Simulation summary

orthorhombic Sc<sub>3</sub>Ir (space group Cmcm) was studied in DFT-r2SCAN, where its ε<sub>2</sub>^inter(0.5 eV) equals 60, its ε<sub>2</sub>^inter(0.75 eV) equals 43, its ε<sub>2</sub>^inter(1 eV) equals 38, its ε<sub>2</sub>^inter(1.25 eV) equals 28, its ε<sub>2</sub>^inter(1.5 eV) equals 23 and its ε<sub>2</sub>^inter(2 eV) equals 18. Within DFT-r2SCAN, monoclinic Ag<sub>7</sub>Al<sub>3</sub> (space group Pm) is found to have an ε<sub>2</sub>^inter(3 eV) of 6.9 and an ε<sub>2</sub>^inter(5 eV) of 3.4. Within DFT-r2SCAN, Zr4InBi2 (space group I-42d) is found to have an ε<sub>2</sub>^inter(0.5 eV) of 55, an ε<sub>2</sub>^inter(0.75 eV) of 42, an ε<sub>2</sub>^inter(1 eV) of 29, an ε<sub>2</sub>^inter(1.25 eV) of 27, an ε<sub>2</sub>^inter(1.5 eV) of 20 and an ε<sub>2</sub>^inter(2 eV) of 15. AuZn (space group P213) was studied in DFT-r2SCAN, where its ε<sub>2</sub>^inter(3 eV) equals 8.2 and its ε<sub>2</sub>^inter(5 eV) equals 3.9. Within DFT-r2SCAN, hexagonal CaLaNi<sub>6</sub>Pd<sub>2</sub>B<sub>2</sub> (space group P6/mmm) is found to have an ε<sub>2</sub>^inter(0.5 eV) of 56, an ε<sub>2</sub>^inter(0.75 eV) of 47, an ε<sub>2</sub>^inter(1 eV) of 46, an ε<sub>2</sub>^inter(1.25 eV) of 40, an ε<sub>2</sub>^inter(1.5 eV) of 27 and an ε<sub>2</sub>^inter(2 eV) of 21. orthorhombic Y<sub>6</sub>Zn<sub>5</sub>Sn (space group Immm) was studied in DFT-r2SCAN, where its ε<sub>2</sub>^inter(0.5 eV) equals 29, its ε<sub>2</sub>^inter(0.75 eV) equals 11, its ε<sub>2</sub>^inter(1 eV) equals 14, its ε<sub>2</sub>^inter(1.25 eV) equals 26, its ε<sub>2</sub>^inter(1.5 eV) equals 27 and its ε<sub>2</sub>^inter(2 eV) equals 22. Within DFT-r2SCAN, MgGa6Sn (space group P4/mmm) is found to have an ε<sub>2</sub>^inter(0.5 eV) of 238, an ε<sub>2</sub>^inter(0.75 eV) of 122, an ε<sub>2</sub>^inter(1 eV) of 93, an ε<sub>2</sub>^inter(1.25 eV) of 70, an ε<sub>2</sub>^inter(1.5 eV) of 45 and an ε<sub>2</sub>^inter(2 eV) of 23. monoclinic Th<sub>3</sub>Au<sub>2</sub>Si<sub>4</sub> (space group C2/m) was studied in DFT-r2SCAN, where its ε<sub>2</sub>^inter(3 eV) equals 14 and its ε<sub>2</sub>^inter(5 eV) equals 9.3. Within DFT-r2SCAN, CaLa2InC (space group P4/mmm) is found to have an ε<sub>2</sub>^inter(0.5 eV) of 37, an ε<sub>2</sub>^inter(0.75 eV) of 17, an ε<sub>2</sub>^inter(1 eV) of 13, an ε<sub>2</sub>^inter(1.25 eV) of 13, an ε<sub>2</sub>^inter(1.5 eV) of 12 and an ε<sub>2</sub>^inter(2 eV) of 14. orthorhombic ScTa<sub>4</sub>B<sub>6</sub> (space group Cmmm) was studied in DFT-r2SCAN, where its ε<sub>2</sub>^inter(3 eV) equals 14 and its ε<sub>2</sub>^inter(5 eV) equals 11. orthorhombic Y<sub>2</sub>Ir<sub>5</sub>Zn<sub>5</sub> (space group Pmmm) was studied in DFT-r2SCAN, where its ε<sub>2</sub>^inter(0.5 eV) equals 64, its ε<sub>2</sub>^inter(0.75 eV) equals 52, its ε<sub>2</sub>^inter(1 eV) equals 40, its ε<sub>2</sub>^inter(1.25 eV) equals 33, its ε<sub>2</sub>^inter(1.5 eV) equals 28 and its ε<sub>2</sub>^inter(2 eV) equals 18. hcp Mg (space group P63/mmc) was studied in DFT-r2SCAN, where its ε<sub>2</sub>^inter(3 eV) equals 2.0 and its ε<sub>2</sub>^inter(5 eV) equals 0.35. Within DFT-r2SCAN, orthorhombic Sc<sub>2</sub>PdCuGa<sub>4</sub> (space group Amm2) is found to have an ε<sub>2</sub>^inter(3 eV) of 14 and an ε<sub>2</sub>^inter(5 eV) of 9.7. Within DFT-r2SCAN, rhombohedral Y<sub>4</sub>Pt<sub>3</sub>Ag (space group R-3m) is found to have an ε<sub>2</sub>^inter(0.5 eV) of 58, an ε<sub>2</sub>^inter(0.75 eV) of 26, an ε<sub>2</sub>^inter(1 eV) of 14, an ε<sub>2</sub>^inter(1.25 eV) of 9.8, an ε<sub>2</sub>^inter(1.5 eV) of 8.3 and an ε<sub>2</sub>^inter(2 eV) of 7.0. Within DFT-r2SCAN, cubic CaSc<sub>6</sub>Se<sub>8</sub> (space group Fm-3m) is found to have an ε<sub>2</sub>^inter(3 eV) of 7.3 and an ε<sub>2</sub>^inter(5 eV) of 6.7. Sc4MgPdCu2 (space group R-3m) was studied in DFT-r2SCAN, where its ε<sub>2</sub>^inter(0.5 eV) equals 76, its ε<sub>2</sub>^inter(0.75 eV) equals 44, its ε<sub>2</sub>^inter(1 eV) equals 22, its ε<sub>2</sub>^inter(1.25 eV) equals 15, its ε<sub>2</sub>^inter(1.5 eV) equals 12 and its ε<sub>2</sub>^inter(2 eV) equals 11.